Simulation summary

crystal & symmetry & theory & result \\
\hline
ordered Ba₀.₂Sr₀.₈S & No. 71 & r²SCAN+rVV10 & occupation n_5p per Ba atom 6.0; occupied Ba 5p band center relative to the valence band maximum -11.35 eV; occupation n_3p per S atom 5.5; occupied S 3p band center relative to the valence band maximum -1.03 eV \\
SnGaY₂Ge & No. 59 & r2SCAN & occupation n_5s per Sn atom 1.3; Sn 5s-band center vs. EF (occupied states) -7.40 eV; occupation n_5p per Sn atom 2.6; Sn 5p-band center vs. EF (occupied states) -2.98 eV; occupation n_4s per Ge atom 1.4; Ge 4s-band center vs. EF (occupied states) -8.47 eV \\
BaSrPdGa & R3m & r²SCAN+rVV10 & occupation n_5p per Ba atom 6.0; Ba 5p-band center vs. EF (occupied states) -14.17 eV; occupation n_4d per Pd atom 9.5; Pd 4d-band center vs. EF (occupied states) -3.10 eV; occupation n_4s per Ga atom 1.6; Ga 4s-band center vs. EF (occupied states) -6.10 eV \\
GaInCu₂O₄ & No. 164 & r2SCAN & occupation n_4s per Ga atom 0.6; occupied Ga 4s band center relative to the valence band maximum -7.45 eV; occupation n_4p per Ga atom 0.8; occupied Ga 4p band center relative to the valence band maximum -5.33 eV; occupation n_2p per O atom 5.0; occupied O 2p band center relative to the valence band maximum -4.66 eV \\